First-principles data

Mg2SeS (P3m1) by r²SCAN → average linear coefficient of thermal expansion (CTE) at 1300 K 7.0 10⁻⁶/K
MnV2TeO7 (P-1), at 600 K by r2SCAN+U → heat-carrier mean free path (median) 23 nm, κ-weighted median phonon speed 2.7 km/s, median lifetime of heat-carrying phonons 7.1 ps
Ba3Mn2S7 (I4/mmm), at 300 K by r²SCAN → cubic-to-harmonic force ratio in percent at classical thermal displacements 25, 4ph percentage of the scattering rate of heat-carrying modes 12, percentage of lattice thermal conductivity from wave-like tunnelling 22
PdTiF6 (R-3) by r2SCAN and HSE06 → frequency ω of the strongest infrared-active mode 510 cm-1, intensity of the strongest IR band 2339 km/mol, total infrared intensity 4438 km/mol, highest LO frequency of the IR-active modes 720 cm-1